Calculated properties

r²SCAN run on ScHfCo2 [Fm-3m] finished: mean atomic volume = 15.6 Å3/atom
r²SCAN run on TiRh2Pt5 [Pbam] finished: mean atomic volume = 14.8 Å3/atom